1. silicon (space group Fd-3m, No. 227), O interstitial at the interstitial-type Frank partial dislocation, Burgers vector 1/3⟨111⟩, line along ⟨110⟩, fault plane (111), core structure: 5/7 ring, with every atom fourfold, one defect per 15.4 Å of line: HSE06 on r2SCAN geometries (remark: the same calculation in r2SCAN missed its lab check) defect–dislocation binding energy for q = 0, positive for attraction 1.40 eV